Calculated properties

Q: What does ωB97M-V//ωB97X-D3(BJ) give for gaseous InH2Et (name: ethyldihydridoindium)?
A: The carbon 2p content of the orbital vacated by vertical electron removal is 54 %, the hydrogen 1s content of the orbital vacated by vertical electron removal is 25 %, the indium 5p content of the orbital vacated by vertical electron removal is 15 % and the RMS radius of the orbital vacated by vertical ionization is 1.9 Å.